formula & symmetry & method & remark & formation enthalpy [eV per atom] \\
\hline
TaNbAl4 & F-43m & OFR2 & - & -0.25 \\
Mg2HgZn3S6 & P3m1 & r²SCAN & - & -1.07 \\
triclinic AuPSe4 & P-1 & HSE06+D3(BJ) & - & -0.02 \\
orthorhombic Cd3MoN4 & Pmn21 & DFT-LDA & doubtful: it includes the strain energy of another functional's geometry & -0.12 \\
hexagonal Mg3PtAl3Ge2 & P-62m & PET-OMAD-S (machine-learned potential) & - & -0.47 \\
La2Cr4Si3GeC2 & I4mm & MACE-MPA-0 (machine-learned potential) & - & -0.44 \\
orthorhombic NbMo2Al9 & Fmmm & HSE & - & -0.37 \\
cubic LiScAuIn & F-43m & r²SCAN & - & -0.70 \\
Sc6NiPd2Zn3 & Cmmm & GGA-PBEsol & - & -0.57 \\
rhombohedral SrNbO3 & R-3c & GGA-PBEsol & - & -2.98 \\
monoclinic In2Sb2Te3Se3 & Pm & HSE06+D3(BJ) & - & -0.33 \\
orthorhombic LiAgGeO3 & P212121 & HSE & - & -1.42 \\
ScNb2B4 & Immm & r2SCAN+rVV10+SOC & - & -0.89 \\
rhombohedral Zn7S2Se2Te3 & R3m & r²SCAN & - & -0.71 \\
trigonal Zr3S4Se2 & P3m1 & r2SCAN+rVV10 & - & -1.78 \\
orthorhombic K3NaC4N4 & Fmm2 & vdW-DF3-opt1 & - & -0.32 \\
Zr3S3Se2Te & P3m1 & PET-MAD-S 1.6 (machine-learned potential) & doubtful: it includes the strain energy of another functional's geometry & -1.61 \\
triclinic CuInSnTe3Se & P1 & r²SCAN & - & -0.33 \\
rhombohedral LuRhF6 & R-3 & GGA-PBEsol & - & -2.73 \\
monoclinic Sr2PbS4 & P21/m & r²SCAN & - & -1.42 \\
orthorhombic Cs2Rb2NaAg3S4 & Fmm2 & r2SCAN+D3(BJ)-ATM & doubtful: it includes the strain energy of another functional's geometry & -0.93 \\
rhombohedral In3Ga3Al2Sb8 & R3m & GGA-PBEsol & - & -0.08 \\
tetragonal CaPdAlSi2 & I-4m2 & MACE-MPA-0 (machine-learned potential) & - & -0.63 \\
trigonal Ti3S2Se3Te & P3m1 & GGA-PBEsol & doubtful: it includes the strain energy of another functional's geometry & -1.13 \\